Calculations on GeTe in R3m (polar rhombohedral structure, in compression along [2-1-10], other stresses relaxed) with r2SCAN meta-GGA yield a transverse strain perpendicular to the loading direction and to [01-10] at 0.8% compressive strain of 0.3 %, a transverse strain perpendicular to the loading direction and to [01-10] at 2% compressive strain of 0.8 %, a transverse strain perpendicular to the loading direction and to [01-10] at 4% compressive strain of 1.9 %, a transverse strain perpendicular to the loading direction and to [01-10] at 6% compressive strain of 1.9 %, a transverse strain perpendicular to the loading direction and to [01-10] at 8% compressive strain of 2.9 % and a transverse strain perpendicular to the loading direction and to [01-10] at 10% compressive strain of 4.8 %.